Simulation summary

Calculations on HoLiO8W2 (P2/c, monoclinic) with r²SCAN yield a mean electron effective mass of 5.20 m_e.